First-principles data

r2SCAN gives orthorhombic Cs₄Ca₂Cl₄IBr₃ in Amm2 (uniaxial [010] strain of +1%, laterally clamped) a strain-induced change in total energy of 0.287 meV/atom and a uniaxial normal stress (compression negative) of 0.351 GPa. MACE-MPA-0 (machine-learned potential) gives cubic Co₇Sn in Fm3̄m (uniaxial [110] strain of +2.4%, laterally clamped) a strain-induced change in total energy of 6.170 meV/atom and a uniaxial normal stress (compression negative) of 6.593 GPa. PET-OMat-S (machine-learned potential) gives Ga2Te5 in I4/m (+3.38% shear strain between [001] and [100]) a strain-induced change in total energy of 1.846 meV/atom and a shear component of the stress tensor of 0.409 GPa. PET-OMat-S (machine-learned potential) predicts that BeCaO2 in I-42d (+1.5% biaxial strain in the (001) plane, other dimensions held) has a strain-induced change in total energy of 5.305 meV/atom and an average in-plane stress (tensile positive) of 5.271 GPa.